{"formula": "gaseous Y(OEt)3⁻", "case": "doublet, anion of: triethoxoyttrium", "xc": "ωB97X-D3(BJ)", "net atomic charge of yttrium in the Hirshfeld scheme [e]": 0.27, "Hirshfeld charge of each OEt ligand [e]": -0.43, "Hirshfeld spin density on Y": 0.92, "Hirshfeld spin population on each ethoxo ligand": 0.03}